First-principles data

## Rb4Mo5O15(SeO3)2·2H2O (C2)
r2SCAN shifted to the HSE06 gap results
real part of the refractive index at 589 nm with the electric field 43° off the a axis: 1.91
n_b(589 nm): 1.93
refractive index at 24° from [001] at a wavelength of 589 nm: 1.98

## NaBrF6 (C2/m)
r2SCAN+rVV10 shifted to the HSE06 gap results
real part of the refractive index at 589 nm with the electric field 35° off the a axis: 1.75
n_b(589 nm): 1.78
refractive index at 47° from [001] at a wavelength of 589 nm: 1.81

## TcP2O7 (P21)
r2SCAN shifted to the HSE06 gap results
refractive index at 30° from [001] at a wavelength of 589 nm: 1.77
n_b(589 nm): 1.82
real part of the refractive index at 589 nm with the electric field 13° off the a axis: 1.84

## NaNbO3 (Pmc21)
r2SCAN shifted to the HSE06 gap results
RI at 589 nm (along a): 2.25
n_b(589 nm): 2.23
refractive index along the c axis at 589 nm: 2.17

## RaGdF5 (C2/c)
r2SCAN shifted to the HSE06 gap results
real part of the refractive index at 589 nm with the electric field 33° off the a axis: 1.55
refractive index at 36° from [001] at a wavelength of 589 nm: 1.56
n_b(589 nm): 1.56

## LiNiScF6 (P42nm)
r2SCAN+U shifted to the HSE06 gap results
refractive index for 589 nm light polarised normal to the c axis: 1.51
refractive index along the c axis at 589 nm: 1.54

## CsPuHBr6 (P1)
r2SCAN+rVV10 shifted to the HSE06 gap results
n(589 nm, E nearly ⊥ ac): 1.94
real part of the refractive index at 589 nm with the electric field 6° off the a axis: 2.10
refractive index at 6° from [001] at a wavelength of 589 nm: 2.29

## TaNbCo2Sn2 (Pm)
r2SCAN shifted to the HSE06 gap results
real part of the refractive index at 589 nm with the electric field 10° off the a axis: 6.38
n_b(589 nm): 6.38
refractive index n for 589 nm light polarised almost normal to the a–b plane: 6.41

## LuCl3 (C2/m)
r2SCAN+rVV10 shifted to the HSE06 gap results
RI (λ = 589 nm, ⊥ ab plane): 1.77
RI at 589 nm (along a): 1.79
n_b(589 nm): 1.80

## C34H30N4S2 (P-1)
r2SCAN+rVV10 shifted to the HSE06 gap results
real part of the refractive index at 589 nm with the electric field 41° off the a axis: 1.61
refractive index at 42° from [001] at a wavelength of 589 nm: 2.38
n(589 nm, E nearly ⊥ ac): 3.03

## C6H4CdN4S2 (P21/m)
r2SCAN+rVV10 shifted to the HSE06 gap results
refractive index at 18° from [001] at a wavelength of 589 nm: 1.70
n_b(589 nm): 1.82
real part of the refractive index at 589 nm with the electric field 33° off the a axis: 2.22

## Ba2ZnF6 (Cmce)
r2SCAN shifted to the HSE06 gap results
RI at 589 nm (along a): 1.57
n_b(589 nm): 1.56
refractive index along the c axis at 589 nm: 1.56

## Ca2OsO6 (P42/mnm)
r2SCAN shifted to the HSE06 gap results
refractive index for 589 nm light polarised normal to the c axis: 2.90
refractive index along the c axis at 589 nm: 2.73

## Ba4Nb2O9 (P-3m1)
r2SCAN shifted to the HSE06 gap results
refractive index for 589 nm light polarised normal to the c axis: 2.06
refractive index along the c axis at 589 nm: 2.02

## Cs2PuO2(OH)2 (P-1)
r2SCAN shifted to the HSE06 gap results
refractive index at 18° from [001] at a wavelength of 589 nm: 1.72
n(589 nm, E nearly ⊥ ac): 1.75
real part of the refractive index at 589 nm with the electric field 6° off the a axis: 2.12

## Cs4K2CuSi2O8 (P42/mnm)
r2SCAN shifted to the HSE06 gap results
refractive index for 589 nm light polarised normal to the c axis: 1.68
refractive index along the c axis at 589 nm: 1.66